## orthorhombic LaRh (001)/hexagonal AlN (10-10) interface
r2SCAN+rVV10 with HSE06 band edges results
remark: this method failed a lab check: a barrier's change between two metals on one substrate
n-type SBH: 2.88 eV
p-type SBH: 2.76 eV

## bilayer with MoSTe on top of GaSe
r2SCAN+rVV10 with HSE06 band edges results
remark: this method failed a lab check: barrier for holes
valence band offset ΔEv (positive if lower in MoSTe): -1.540 eV

## Pn-3m Ag2O(110) on P63/mmc SrCuAs(10-12)
r2SCAN+rVV10 with HSE06 band edges results
valence band offset ΔEv (positive if lower in SrCuAs): -1.00 eV
conduction band offset ΔEc (positive if lower in SrCuAs): -0.49 eV

## rhombohedral Ge4As2Te7 (0001)/orthorhombic LaAsTe (100) heterojunction
r2SCAN+rVV10 with HSE06 band edges results
conduction band offset ΔEc (positive if lower in LaAsTe): -0.57 eV

## bilayer with GaSe on top of SnSe2
r2SCAN+rVV10 with HSE06 band edges results
conduction band offset ΔEc (positive if lower in SnSe2): 1.671 eV

## hexagonal YSi2 (10-10)/tetragonal ZnAl2Se4 (001) interface
r2SCAN+rVV10 results
remark: this method failed a lab check: work of separation
work of separation (WoS): 0.80 J/m2

## cubic Ta (110)/cubic Cu3VSe4 (110) interface
r2SCAN+rVV10 results
shortest interatomic distance across the interface: 2.53 angstrom
interfacial dipole shift: 1.34 eV

## Os/4H-SiC (000-1) contact
r2SCAN with HSE06 band edges results
remark: this method failed its lab check
n-type SBH: 1.08 eV
p-type SBH: 2.05 eV

## HfSe2 on HfSeS
HSE06 with r2SCAN's spin-orbit shift results
theoretical band gap Eg of HfSeS: 1.411 eV
theoretical band gap Eg of HfSe2: 1.132 eV

## In0.8125Al0.1875As0.5P0.5/InP heterojunction, coherently strained to (001)-oriented InP
HSE06 with spin–orbit coupling results
conduction band offset ΔEc (positive if lower in In0.8125Al0.1875As0.5P0.5): -0.024 eV
valence band offset ΔEv (positive if lower in InP): 0.163 eV
theoretical band gap Eg of In0.8125Al0.1875As0.5P0.5: 1.245 eV
theoretical band gap Eg of InP: 1.384 eV

## orthorhombic P (010)/orthorhombic BeSiN2 (010) heterojunction
r2SCAN+rVV10 with HSE06 band edges results
valence band offset ΔEv (positive if lower in BeSiN2): 2.22 eV
conduction band offset ΔEc (positive if lower in BeSiN2): -3.89 eV

## Rh (111)/ZrSiO4 (101) (zircon type) stack
r2SCAN+rVV10 results
interlayer distance at the interface: 2.22 angstrom

## hexagonal YB2 (10-11)/tetragonal K2PdCl4 (001) interface
r2SCAN+rVV10 results
remark: this method failed a lab check: work of separation
work of separation (WoS): 2.03 J/m2

## Be/BeTe (110) contact
r2SCAN results
specific interface energy γi: 2.00 J/m2

## P6/mmm NdGa2(0001) on Fm-3m CeO2(111)
r2SCAN+rVV10 with HSE06 band edges results
remark: this method failed a lab check: a barrier's change between two metals on one substrate; 4f levels left out
n-type SBH: 0.72 eV
p-type SBH: 2.76 eV

## P4/mbm V3B2(201) on Fd-3m Ge(110)
r2SCAN+rVV10 results
remark: this method failed a lab check: work of separation
work of separation (WoS): 2.87 J/m2